Calculations on Al(CH$_3$)$_3$I(a) → Al(CH$_3$)$_3$(a) + I(a) on Al-terminated Al$_3$Ta(110) predosed to a coverage of 8.6 C atoms/nm² (simulation cell of 1.4 nm² in the surface plane) with rev-vdW-DF2 (remark: the layer has a lower arrangement that the search missed; the surface itself rearranges; counts from the reactant's rearranged layer; may include a further rebuilding of the surface; the saddle is mainly another motion than the bond's breaking) yield an Al-I separation at the saddle point for the dissociating bond of 3.10 Å, a modulus of the imaginary harmonic frequency of the transition structure on a rigid slab of 54 cm⁻¹ and a ΔE$_{ZPE}$‡ for the forward reaction of -0.02 eV.